First-principles data

VCo (space group Pm-3m) by LDA -> V/N 11.3 Å3/atom
Ga4Te3Se (space group Pm), +1.5% shear strain between [100] and [010] by r2SCAN+D3(BJ) -> calculated smallest direct gap 0.892 eV
VZn5 (space group P2/m), on the lattice of ZrZn5 by HSE06 -> DOS near E$_F$ (about ±0.2 eV) 0.304 states/eV per atom
Hf$_2$OSe (space group No. 194) by SCAN+rVV10 (remark: doubtful: it includes the strain energy of another functional's geometry) -> formation enthalpy -1.64 eV per atom
BNbO4 (space group F-43m) by r2SCAN -> lattice parameter along the a axis 7.597 angstrom, mass density 2.541 g/cm³, average nearest-neighbor distance 1.521 angstrom, min. O–1NN distance 1.459 angstrom, longest O bond length in the first coordination shell 1.459 angstrom; vs experiment: BNbO4 (zircon type, I41/amd): density 5.27 g/cm³ (X-ray density)
Sr2AsBr (space group C2/m) by r2SCAN -> mass density 4.124 g/cm³, average nearest-neighbor distance 3.143 angstrom, average distance from As to its 6 nearest neighbors 3.065 angstrom
cadmium metastannate (CdSnO$_3$) (space group No. 161) by LDA -> conduction-band effective mass 0.15 mₑ
K2LiIrCl6 (space group I4/m), on the lattice of Rb2LiIrCl6 by HSE12s -> calculated smallest direct gap 3.462 eV
Ta$_2$HfW$_5$ (space group No. 115) by PBEsol -> DOS near E$_F$ (about ±0.2 eV) 0.697 states/eV per atom, isotropic shear modulus μ (Hill approximation) 97.15 GPa, E$_{Hill}$ 258.7 GPa, elastic stiffness coefficient c$_{11}$ 386.8 GPa, elastic stiffness coefficient c$_{12}$ 202.5 GPa, elastic stiffness coefficient c$_{13}$ 187.0 GPa
K2MoOF5 (space group I4mm) by LDA+U+SOC -> magnetic moment 0.11 μB per atom
ordered Mo$_{1.5}$W$_{0.5}$N (space group No. 25), +2% [001] uniaxial strain, lateral dimensions fixed by r2SCAN+SOC -> DOS near E$_F$ (about ±0.2 eV) 0.373 states/eV per atom, elastic strain energy 8.521 meV/atom, uniaxial stress (tension positive) 11.02 GPa
AgSiP (space group No. 160) by r2SCAN+D4 -> formation enthalpy -0.06 eV per atom
LaScO$_2$S (space group No. 99) by r2SCAN -> conduction-band effective mass 0.93 mₑ
ordered Ba$_{0.5}$Sr$_{0.5}$Ta$_2$O$_6$ (space group No. 10) by MACE-MPA-0 (machine-learned potential) -> bulk modulus B 129 GPa
SrAuZnSi$_2$ (space group No. 119) by PBEsol -> DOS near E$_F$ (about ±0.2 eV) 0.225 states/eV per atom, isotropic shear modulus μ (Hill approximation) 51.11 GPa, E$_{Hill}$ 128.4 GPa, elastic stiffness coefficient c$_{11}$ 154.3 GPa, elastic stiffness coefficient c$_{12}$ 34.09 GPa, elastic stiffness coefficient c$_{13}$ 63.02 GPa
Ir4Ni (space group R-3m), -2% biaxial strain in the (0001) plane by PBEsol -> DOS near E$_F$ (about ±0.2 eV) 1.158 states/eV per atom, elastic strain energy 28.30 meV/atom, average in-plane normal stress (+ tensile, − compressive) -17.66 GPa
ordered MgS$_{0.5}$Se$_{0.5}$ (space group No. 166), under 10 GPa pressure by HSE06 -> calculated smallest direct gap 4.065 eV
SnZn4Se5 (space group Imm2) by HSE06 (remark: without LO-TO splitting) -> ω$_{max}$(Γ) 221 cm-1
Ta6IrPd (space group I4/mmm) by r2SCAN+SOC -> DOS near E$_F$ (about ±0.2 eV) 0.818 states/eV per atom
W3NbMo2Ru3Ni3 (space group P-1) by PET-OMat-S (machine-learned potential) -> bulk modulus B 254 GPa
KNbSe2 (space group P63/mmc), on the lattice of KNbS2 by HSE06 -> calculated smallest direct gap 1.817 eV
HfZrSnSe$_6$ (space group No. 149), -1% biaxial strain parallel to (0001) by HSE06+D3(BJ) -> V/N 24.0 Å3/atom
Pt$_2$Ge (space group No. 194) by SevenNet-l3i5 (machine-learned potential) (remark: doubtful: it relaxed to a cell whose proportions differ from the given one's by over 8%) -> V/N 15.8 Å3/atom
ScHf$_4$ (space group No. 87) by r2SCAN+rVV10 -> formation enthalpy 0.09 eV per atom
Ga3PNSb (space group Cm) by PBEsol -> bulk modulus B 74 GPa
NaAgF$_2$ (space group No. 12) by PBEsol -> V/N 15.1 Å3/atom
wurtzite-derived Mg2SbN3 (space group Cmc21), -2.4% uniaxial strain along [001] by PET-OMat-S (machine-learned potential) -> V/N 13.8 Å3/atom
HfZrCo2Zn (space group Imm2), +0.75% uniaxial strain along [010] by r2SCAN -> longest Hf bond length in the first coordination shell 3.355 angstrom, average transverse strain -0.221 %
Pb4SSeTe2 (space group R3m) by MACE-MPA-0 (machine-learned potential) -> bulk modulus B 41 GPa
TaNbAs2P2 (space group P-1) by TM -> V/N 16.8 Å3/atom
MnRe$_3$Ga$_4$Si$_4$ (space group No. 107), under uniaxial strain of +1.5% in the [110] direction by PBEsol (remark: without LO-TO splitting) -> ω$_{max}$(Γ) 442 cm-1
zinc molybdenum oxide (ZnMoO$_4$) (space group No. 15) by HSE06 -> mass density 5.315 g/cm³, average nearest-neighbor distance 1.814 angstrom, lattice parameter along the a axis 10.87 angstrom, b lattice parameter 5.996 angstrom, c lattice constant 4.814 angstrom, angle between the a and c axes of the conventional cell 116.2 degrees; vs experiment: ZnMoO4 (P-1): density 4.34 g/cm³